formula	symmetry	functional	G-modulus [GPa]	modulus of elasticity [GPa]
monoclinic LuOSe	C2/m, #12	r2SCAN	53	136
cubic Re4Ta3Ti	Im-3m, #229	r2SCAN	137	354
trigonal O6Pt2Rh3	P-3m1, #164	r2SCAN+D4	51	134
orthorhombic Cu3Na3S2Se	Cmcm, #63	r2SCAN+rVV10	29	72
monoclinic Cl8HfZr	C2, #5	r2SCAN	11	28
trigonal Li6Mg7Ni12O27Ta2	P-3m1, #164	r2SCAN+U	101	252
trigonal CdMg4Se5	P3m1, #156	r2SCAN+rVV10	16	44
CuAg2Ge2Si3P6	I-42m	r2SCAN	45	115
monoclinic Al4Ir	C2/m, #12	r2SCAN	68	173
Sr3WO6	P21/c	r2SCAN+U	54	137
orthorhombic IPZn2	Pna21, #33	r2SCAN+rVV10	20	53
Li2MgCdBi2	P-4m2	r2SCAN+rVV10	23	57